Simulation summary

With transition-state theory with Eckart tunneling on ωB97M-V//ωB97X-D3(BJ), we obtain for the homogeneous gas reaction RuOF4 + HCl → Ru(OH)ClF4 (addition route) (remark: not checked against measurements; spin-contaminated; needs a change of spin, so may be far slower; may be far slower at low pressure) a log_10(reactive collisions/total collisions) at 100 °C for the triplet path in the high-P limit of -20.4, a log_10(reactive collisions/total collisions) at 200 °C for the triplet path in the high-P limit of -16.7, a log_10(reactive collisions/total collisions) at 300 °C for the triplet path in the high-P limit of -14.3 and a log_10(reactive collisions/total collisions) at 400 °C for the triplet path in the high-P limit of -12.5.
With transition-state theory with Eckart tunneling on ωB97M-V//ωB97X-D3(BJ), we obtain for the gas-phase reaction C6H5NH2 + cyclo[CH2SiH2CH2SiH2] → C6H5NHSiH2CH2SiH2CH3 (second reactant: a molecular model of a carbosilane ring of two Si; surface modeled: a low-k organosilicate) (remark: not checked against measurements) a log10 of the reaction efficiency k/k_coll at 100 °C in the high-pressure limit of -25.0, a log10 of the reaction efficiency k/k_coll at 200 °C in the high-pressure limit of -21.0, a log10 of the reaction efficiency k/k_coll at 300 °C in the high-pressure limit of -18.4 and a log10 of the reaction efficiency k/k_coll at 400 °C in the high-pressure limit of -16.6.
Calculations on the reaction MoO2Cl2 → MoO2Cl* + Cl* at a full inhibitor layer of (dimethylamino)trimethylsilane (bound by SiMe3(NMe2) → SiC5H14N* + ½ H2; 1.9 per nm²), less one molecule per cell, on clean (0001) facet of Ru (10 Pa gas pressure, 1.57 nm² cell) with transition-state theory on r2SCAN+rVV10 (remark: not checked against measurements; an upper limit; with estimated vibrations) yield a lg of the reactive collision probability at the surface at 400 °C of 0.0.
With transition-state theory with Eckart tunneling on ωB97M-V//ωB97X-D3(BJ), we obtain for the reaction of B(CH3)3 with HCl to form BCl(CH3)2 and CH4 in the gas phase (remark: this method missed its lab check on rates) a log10 of the reaction efficiency k/k_coll at 100 °C in the high-pressure limit of -15.5, a log10 of the reaction efficiency k/k_coll at 200 °C in the high-pressure limit of -13.2, a log10 of the reaction efficiency k/k_coll at 300 °C in the high-pressure limit of -11.5 and a log10 of the reaction efficiency k/k_coll at 400 °C in the high-pressure limit of -10.4.
With transition-state theory on r2SCAN+rVV10, we obtain for the reaction MoOCl4 → MoOCl3* + Cl* on dehydrated a-SiO2 (1.4 free OH nm⁻², strained and exposed Si) (10 Pa gas pressure, 1.45 nm² cell) (remark: this method missed its lab check on sticking probabilities; a higher saddle may lie on the way; an upper limit; no saddle was found; one patch of a glass that a learned potential made; the slab has a lower form) a lg of the reactive collision probability at the surface at 250 °C of 0.0.
With transition-state theory with Eckart tunneling on ωB97M-V//ωB97X-D3(BJ), we obtain for the gas-phase silylation SiHCl3 + SiH4 → SiH3SiHCl2 + HCl (remark: not checked against measurements) a log10 of the reaction efficiency k/k_coll at 100 °C in the high-pressure limit of -39.3, a log10 of the reaction efficiency k/k_coll at 200 °C in the high-pressure limit of -31.7, a log10 of the reaction efficiency k/k_coll at 300 °C in the high-pressure limit of -26.7 and a log10 of the reaction efficiency k/k_coll at 400 °C in the high-pressure limit of -23.2.
With transition-state theory on optB88-vdW//r2SCAN+rVV10, we obtain for the reaction [C4H9O3P]H* + MoCl5 → [C4H9O3P]MoCl4* + HCl at a full inhibitor layer of butylphosphonic acid (bound by BuPO3H2 → PC4H10O3* + H*; 3.8 per nm²) on clean C54-TiSi2(001) surface (10 Pa gas pressure, 1.57 nm² cell) (remark: not checked against measurements; each molecule is taken to wait as the bound ion; from a constrained structure, not a true saddle; the constraint may raise the top; the products lie above the transition state; the slab has a lower form; with estimated vibrations) a lg of the reactive collision probability at the surface at 400 °C of -2.5.
With transition-state theory on rev-vdW-DF2//r2SCAN+rVV10, we obtain for the reaction Hf(NO3)4 → HfN4O12* (with its ring open) at a full inhibitor layer of (dimethylamino)trimethylsilane (bound by SiMe3(NMe2) → SiC5H14N* + ½ H2; 2.0 per nm²), less one molecule per cell, on clean (110) facet of W (10 Pa gas pressure, 1.48 nm² cell) (remark: not checked against measurements; an upper limit; with estimated vibrations) a lg of the reactive collision probability at the surface at 250 °C of 0.0.
With transition-state theory on optB88-vdW//r2SCAN+rVV10, we obtain for the reaction C4H12NSi* + H2O → C4H13NOSi + H* at a full inhibitor layer of bis(dimethylamino)dimethylsilane (bound by SiMe2(NMe2)2 → SiC4H12N* + C2H6N*; 1.1 per nm²) on bare TiN(100) slab (10 Pa gas pressure, 1.78 nm² cell) (remark: r2SCAN+rVV10 missed its lab check on layers' densities and losses; from a constrained structure, not a true saddle; its electronic state is in doubt; with estimated vibrations) a lg of the reactive collision probability at the surface at 250 °C of -18.9.
With transition-state theory on HSE06-D3(BJ)//r2SCAN+rVV10, we obtain for the reaction [C2H5O]* + Ru(EtCp)2 → EtCp* + [C2H5O]Ru(EtCp) (Ru(EtCp)2 = bis(ethylcyclopentadienyl)ruthenium) at a full inhibitor layer of ethanol (bound by EtOH + OH* → C2H5O* + H2O; 4.1 per nm²) on amorphous TiO2 surface with an OH density of 4.1 nm⁻² (10 Pa gas pressure, 1.46 nm² cell) (remark: not checked against measurements; no saddle was found; one patch of a glass that a learned potential made; the products lie above the transition state; with estimated vibrations) a lg of the reactive collision probability at the surface at 250 °C of -25.9.
With transition-state theory on HSE06-D3(BJ)//r2SCAN+rVV10, we obtain for the reaction O-H* + HfCl4 → O-HfCl3* + HCl at a full inhibitor layer of (dimethylamino)trimethylsilane (bound by SiMe3(NMe2) + H* → SiC3H9* + C2H7N; 2.5 per nm²), less one molecule per cell, on a-Si2N2O with NH2, OH and NH surface densities of 1.7, 3.4 and 3.4 nm⁻² (10 Pa gas pressure, 1.18 nm² cell) (remark: not checked against measurements; its edge-sharing tetrahedra may be unusually reactive; no saddle was found; one patch of a glass that a learned potential made; the products lie above the transition state; the slab has a lower form; with estimated vibrations) a lg of the reactive collision probability at the surface at 250 °C of 0.0.
Calculations on the gas-phase abstraction Ru(cymene)(tmm) + OH → Ru(cyclo[C(C(CH3)2)CHCHC(CH3)CHCH])(tmm) + H2O (cymene: p-cymene, tmm: trimethylenemethane) with transition-state theory with Eckart tunneling on ωB97M-V//ωB97X-D3(BJ) (remark: not checked against measurements; overstated, as the saddle lies below the reactants) yield a log10 of the reaction efficiency k/k_coll at 100 °C in the high-pressure limit of -1.0, a log10 of the reaction efficiency k/k_coll at 200 °C in the high-pressure limit of -1.6, a log10 of the reaction efficiency k/k_coll at 300 °C in the high-pressure limit of -2.0 and a log10 of the reaction efficiency k/k_coll at 400 °C in the high-pressure limit of -2.3.
Calculations on the silylation channel of the gas-phase TaCl5 + SiHCl3 reaction leading to Ta(SiCl3)Cl4 + HCl with transition-state theory with Eckart tunneling on ωB97M-V//ωB97X-D3(BJ) (remark: not checked against measurements) yield a log10 of the reaction efficiency k/k_coll at 100 °C in the high-pressure limit of -27.2, a log10 of the reaction efficiency k/k_coll at 200 °C in the high-pressure limit of -22.7, a log10 of the reaction efficiency k/k_coll at 300 °C in the high-pressure limit of -19.7 and a log10 of the reaction efficiency k/k_coll at 400 °C in the high-pressure limit of -17.6.
With transition-state theory on ωB97M-V//r2SCAN+rVV10, we obtain for the reaction O-H* + Zr(NMe2)4 → O-Zr(NMe2)3* + HNMe2 (Zr(NMe2)4 = tetrakis(dimethylamido)zirconium) at a full inhibitor layer of (dimethylamino)trimethylsilane (bound by SiMe3(NMe2) + H* → SiC3H9* + C2H7N; 3.0 per nm²) on monoclinic ZrO2(-111), hydroxylated (4.5 bridging OH per nm²) (10 Pa gas pressure, 1.33 nm² cell) (remark: not checked against measurements; a higher saddle may lie on the way; no saddle was found; the products lie above the transition state; with estimated vibrations) a lg of the reactive collision probability at the surface at 250 °C of -37.0.
Calculations on the HfF3 + HF abstraction channel of the gas-phase H + HfF4 reaction with transition-state theory with Eckart tunneling on ωB97M-V//ωB97X-D3(BJ) (remark: not checked against measurements; strong spin-orbit coupling is left out) yield a log10 of the reaction efficiency k/k_coll at 100 °C in the high-pressure limit of -15.2, a log10 of the reaction efficiency k/k_coll at 200 °C in the high-pressure limit of -12.3, a log10 of the reaction efficiency k/k_coll at 300 °C in the high-pressure limit of -10.4 and a log10 of the reaction efficiency k/k_coll at 400 °C in the high-pressure limit of -9.1.
Calculations on the reaction C5HF6O2* + H2O → Hhfac + OH* at a full inhibitor layer of hexafluoroacetylacetone (enol) (bound by Hhfac → C5HO2F6* + ½ H2; 2.7 per nm²) on clean (111) facet of Cu (10 Pa gas pressure, 1.48 nm² cell) with transition-state theory on rev-vdW-DF2//r2SCAN+rVV10 (remark: r2SCAN+rVV10 missed its lab check on layers' densities and losses) yield a lg of the reactive collision probability at the surface at 250 °C of -10.0.
Calculations on the gas-phase silylation WH2Cp2 + SiH2Cl2 → WH(SiHCl2)Cp2 + H2 with transition-state theory with Eckart tunneling on ωB97M-V//ωB97X-D3(BJ) (remark: not checked against measurements) yield a log10 of the reaction efficiency k/k_coll at 100 °C in the high-pressure limit of -25.8, a log10 of the reaction efficiency k/k_coll at 200 °C in the high-pressure limit of -21.7, a log10 of the reaction efficiency k/k_coll at 300 °C in the high-pressure limit of -19.0 and a log10 of the reaction efficiency k/k_coll at 400 °C in the high-pressure limit of -17.0.
With transition-state theory with Eckart tunneling on ωB97M-V//ωB97X-D3(BJ), we obtain for the gas-phase reaction Hf(CH3O)(MeCp)2(CH3) + cyclo[NHSiH2NHSiH2] → Hf(cyclo[NSiH2NHSiH2])(CH3O)(MeCp)2 + CH4 (second reactant: a molecular model of a silazane ring of two Si; surface modeled: silicon nitride) (remark: not checked against measurements; a structure keeps a stray imaginary mode) a log10 of the reaction efficiency k/k_coll at 100 °C in the high-pressure limit of -15.7, a log10 of the reaction efficiency k/k_coll at 200 °C in the high-pressure limit of -14.0, a log10 of the reaction efficiency k/k_coll at 300 °C in the high-pressure limit of -12.8 and a log10 of the reaction efficiency k/k_coll at 400 °C in the high-pressure limit of -11.9.
With transition-state theory on r2SCAN+rVV10, we obtain for the reaction Ru(cymene)(chd) → Ru(cymene)* + chd (Ru(cymene)(chd) = (1,3-cyclohexadiene)(p-cymene)ruthenium) on AlN(0001) slab in which three of every four top aluminum atoms carry NH2 and the fourth carries NH3 (10 Pa gas pressure, 1.00 nm² cell) (remark: this method missed its lab check on sticking probabilities; a lower path may exist; an upper limit; from a constrained structure, not a true saddle; the polar slab has an unscreened field; with estimated vibrations) a lg of the reactive collision probability at the surface at 250 °C of -26.7.
With transition-state theory with Eckart tunneling on ωB97M-V//ωB97X-D3(BJ), we obtain for the homogeneous gas reaction RuO4 + CH3OH → RuO2(OHCH2O)(OH) (addition route) (remark: not checked against measurements; spin-contaminated; may be far slower at low pressure) a log10 of the reaction efficiency k/k_coll at 100 °C in the high-pressure limit of -13.3, a log10 of the reaction efficiency k/k_coll at 200 °C in the high-pressure limit of -11.3, a log10 of the reaction efficiency k/k_coll at 300 °C in the high-pressure limit of -9.9 and a log10 of the reaction efficiency k/k_coll at 400 °C in the high-pressure limit of -8.9.
With transition-state theory with Eckart tunneling on ωB97M-V//ωB97X-D3(BJ), we obtain for the silylation channel of the gas-phase MoO2Cl2 + Si2Cl6 reaction leading to MoO2(SiCl3)Cl + SiCl4 (remark: not checked against measurements) a log10 of the reaction efficiency k/k_coll at 100 °C in the high-pressure limit of -38.3, a log10 of the reaction efficiency k/k_coll at 200 °C in the high-pressure limit of -31.6, a log10 of the reaction efficiency k/k_coll at 300 °C in the high-pressure limit of -27.1 and a log10 of the reaction efficiency k/k_coll at 400 °C in the high-pressure limit of -24.0.
Calculations on the gas-phase protolysis Cu(acac)2 + HCOOH → Cu(HCOO)(acac) + Hacac (Hacac: acetylacetone (enol), acac: acetylacetonate) with transition-state theory with Eckart tunneling on ωB97M-V//ωB97X-D3(BJ) (remark: this method missed its lab check on rates; overstated, as the saddle lies below the reactants) yield a log10 of the reaction efficiency k/k_coll at 100 °C in the high-pressure limit of -5.2, a log10 of the reaction efficiency k/k_coll at 200 °C in the high-pressure limit of -5.2, a log10 of the reaction efficiency k/k_coll at 300 °C in the high-pressure limit of -5.3 and a log10 of the reaction efficiency k/k_coll at 400 °C in the high-pressure limit of -5.3.
With transition-state theory with Eckart tunneling on ωB97M-V//ωB97X-D3(BJ), we obtain for the gas-phase silylation Ir(acac)(CO)2 + SiH4 → Ir(SiH3)(CO)2 + Hacac (Hacac: acetylacetone (enol), acac: acetylacetonate) (remark: not checked against measurements) a log10 of the reaction efficiency k/k_coll at 100 °C in the high-pressure limit of -19.6, a log10 of the reaction efficiency k/k_coll at 200 °C in the high-pressure limit of -16.1, a log10 of the reaction efficiency k/k_coll at 300 °C in the high-pressure limit of -13.8 and a log10 of the reaction efficiency k/k_coll at 400 °C in the high-pressure limit of -12.2.
Calculations on the reaction MoO2Cl2 → MoO2Cl* + Cl* at a full inhibitor layer of (dimethylamino)trimethylsilane (bound by SiMe3(NMe2) → SiC5H14N* + ½ H2; 2.0 per nm²), less one molecule per cell, on clean (0001) facet of Co (10 Pa gas pressure, 1.47 nm² cell) with transition-state theory on rev-vdW-DF2//r2SCAN+rVV10 (remark: not checked against measurements; an upper limit; with estimated vibrations) yield a lg of the reactive collision probability at the surface at 400 °C of 0.0.
Calculations on the gas-phase reaction Al(CH3)3 + SiF(OH)(OSiH3)2 → Al(OSiF(OSiH3)2)(CH3)2 + CH4 (second reactant: a molecular model of a silanol beside a fluoride; surface modeled: silica) with transition-state theory with Eckart tunneling on ωB97M-V//ωB97X-D3(BJ) (remark: not checked against measurements; overstated, as the saddle lies below the reactants) yield a log10 of the reaction efficiency k/k_coll at 100 °C in the high-pressure limit of -3.7, a log10 of the reaction efficiency k/k_coll at 200 °C in the high-pressure limit of -4.4, a log10 of the reaction efficiency k/k_coll at 300 °C in the high-pressure limit of -4.8 and a log10 of the reaction efficiency k/k_coll at 400 °C in the high-pressure limit of -5.1.
With transition-state theory with Eckart tunneling on ωB97M-V//ωB97X-D3(BJ), we obtain for gas-phase ligand exchange between WF6 and SiH2Cl2 to form WClF5 and SiH2ClF (remark: not checked against measurements) a log10 of the reaction efficiency k/k_coll at 100 °C in the high-pressure limit of -22.2, a log10 of the reaction efficiency k/k_coll at 200 °C in the high-pressure limit of -18.6, a log10 of the reaction efficiency k/k_coll at 300 °C in the high-pressure limit of -16.3 and a log10 of the reaction efficiency k/k_coll at 400 °C in the high-pressure limit of -14.6.
With transition-state theory on rev-vdW-DF2//r2SCAN+rVV10, we obtain for the reaction OH* + Hthd → thd* + H2O (Hthd = 2,2,6,6-tetramethyl-3,5-heptanedione (enol)) on amorphous HfO2 with 6.7 OH per nm² (2.39 nm² cell, gas at 10 Pa) (remark: this method missed its lab check on sticking probabilities; no saddle was found; one patch of a glass that a learned potential made; with estimated vibrations) a lg of the reactive collision probability at the surface at 250 °C of -0.5.
With transition-state theory with Eckart tunneling on ωB97M-V//ωB97X-D3(BJ), we obtain for the gas-phase silylation reaction Ti(N(CH3)2)4 + SiH4 → Ti(N(CH3)2)3(SiH3) + HN(CH3)2 (remark: not checked against measurements) a log10 of the reaction efficiency k/k_coll at 100 °C in the high-pressure limit of -22.0, a log10 of the reaction efficiency k/k_coll at 200 °C in the high-pressure limit of -18.2, a log10 of the reaction efficiency k/k_coll at 300 °C in the high-pressure limit of -15.6 and a log10 of the reaction efficiency k/k_coll at 400 °C in the high-pressure limit of -13.8.
With transition-state theory on optB88-vdW//r2SCAN+rVV10, we obtain for the reaction [CH3S]* + MoCl5 → Cl* + [CH3S]MoCl4 at a full inhibitor layer of methanethiol (bound by MeSH → CH3S* + ½ H2; 7.8 per nm²) on clean (110) facet of Mo (10 Pa gas pressure, 1.54 nm² cell) (remark: not checked against measurements; each molecule is taken to wait as the bound ion; from a constrained structure, not a true saddle; with estimated vibrations) a lg of the reactive collision probability at the surface at 400 °C of -4.8.
Calculations on the reaction MoF6 → MoF5* + F* at a full inhibitor layer of bis(dimethylamino)dimethylsilane (bound by SiMe2(NMe2)2 + H* → SiC4H12N* + C2H7N; 1.8 per nm²) on amorphous Al2O3 surface with an OH density of 7.2 nm⁻² (10 Pa gas pressure, 1.11 nm² cell) with transition-state theory on optB88-vdW//r2SCAN+rVV10 (remark: not checked against measurements; from a constrained structure, not a true saddle; one patch of a glass that a learned potential made; other bonds change too; the slab has a lower form; the top may be a constrained point on the way into the layer; with estimated vibrations) yield a lg of the reactive collision probability at the surface at 400 °C of -1.7.
With transition-state theory with Eckart tunneling on ωB97M-V//ωB97X-D3(BJ), we obtain for gas-phase ligand exchange between WF6 and SiH(CH3)3 to form WHF5 and SiF(CH3)3 (remark: not checked against measurements; part of the path wasn't followed, so the barrier may be higher) a log10 of the reaction efficiency k/k_coll at 100 °C in the high-pressure limit of -16.2, a log10 of the reaction efficiency k/k_coll at 200 °C in the high-pressure limit of -13.8, a log10 of the reaction efficiency k/k_coll at 300 °C in the high-pressure limit of -12.3 and a log10 of the reaction efficiency k/k_coll at 400 °C in the high-pressure limit of -11.2.
Calculations on the silylation channel of the gas-phase WBr5 + SiH4 reaction leading to W(SiH3)Br4 + HBr with transition-state theory with Eckart tunneling on ωB97M-V//ωB97X-D3(BJ) (remark: not checked against measurements; a structure keeps a stray imaginary mode; strong spin-orbit coupling is left out) yield a log10 of the reaction efficiency k/k_coll at 100 °C in the high-pressure limit of -16.9, a log10 of the reaction efficiency k/k_coll at 200 °C in the high-pressure limit of -14.1, a log10 of the reaction efficiency k/k_coll at 300 °C in the high-pressure limit of -12.3 and a log10 of the reaction efficiency k/k_coll at 400 °C in the high-pressure limit of -11.0.